DFT results

| crystal | case | method | remark | result |
|---|---|---|---|---|
| amorphous HfO2 with 6.7 OH per nm² | reaction O-H* + butanal → O-(butanal·H)*, 1.19 nm² cell | r²SCAN+rVV10 | not checked against measurements; includes a surface proton's move; one patch of a glass that a learned potential made; other bonds change too | reaction energy from the separated reactants to the adsorbed products -0.75 eV |
| the reaction CH2NH* → CH2N* + H* on Rh(111) | - | RPBE//rev-vdW-DF2 | not checked against measurements | ΔE of reaction with adsorbates at infinite separation -0.14 eV |
| H-covered Si(001)-2×1, strained by +1.5% in its plane | reaction Ge (second layer) + Si (top layer) → Ge (top layer) + Si (second layer) (direct exchange between the top two layers; the two bonded atoms swap places directly, with no adatom or vacancy to help), 2.44 nm² surface cell | rev-vdW-DF2//r²SCAN+rVV10 | not checked against measurements; a bare dimer is flat rather than buckled in some state; on this stretched face a flat dimer may be lower | ΔE_rxn 0.11 eV |
| bare W(110) | reaction Hf(MeCp)2Me2 → C14H19Hf* + H* (by C-H scission; Hf(MeCp)2Me2 = dimethylbis(methylcyclopentadienyl)hafnium) at a full inhibitor layer of aniline (bound by aniline → C6H6N* + ½ H2; 2.0 per nm²), less one molecule per cell,, 1.48 nm² cell | r²SCAN+rVV10 | not checked against measurements | reaction energy from the separated reactants to the adsorbed products -2.49 eV |